Formula & Space group & System & Functional & Remark & Result \\
\hline
α-cristobalite SiO2(101) with 4.9 single silanols per nm² & - & reaction O-SbCl2* + Se(SiMe3)2 → O-SbCl(Se(SiMe3))* + SiMe3Cl (ligand swap with a co-reactant; following O-H* + SbCl3 → O-SbCl2* + HCl; the grafted Sb is bonded to one O of the surface), 1.63 nm² cell & RPBE//r2SCAN+rVV10 & not checked against measurements & adsorption energy before reaction (negative if bound) 0.28 eV; reaction energy (from the separated reactants to the separated products) -0.15 eV; reaction energy (from the separated reactants to the adsorbed products, before desorption) 0.61 eV; desorption energy of the gaseous product -0.76 eV \\
monoclinic HfO$_{2}$ & P2$_{1}$/c, No. 14 & pair made of strontium replacing hafnium and niobium replacing hafnium (SrHf–NbHf), charge -2, spin 1/2, about C1 symmetry, nucleus: O with 1 Nb at 2.04 Å and 2 Hf at 2.06 to 2.12 Å, 2.04 Å from the atom with the most spin & DD-PBE0 on HSE06 geometries & the sign means little, as η is near 1 & quadrupole coupling eQVzz/h of ¹⁷O 1.73 MHz \\